DFT results

Compound & Symmetry & System & Functional & Remark & Isotropic hf interaction constant a of ⁶⁹Ga [MHz] & b(⁶⁹Ga) (axial hf term, A∥ = a + 2b) [MHz] \\
\hline
wurtzite gallium(III) nitride & P6$_{3}$mc & $\mathrm{Ca_{Ga}}$-$\mathrm{Ca_{Ga}}$, charge -1, spin 1/2, about Cs symmetry, nucleus: Ga with 4 N at 1.94 to 1.95 Å, 4.49 Å from the atom with the most spin, mean of 2 alike & DFT-HSE06 & the isotropic part lacks core polarization & -3.20 & 0.23 \\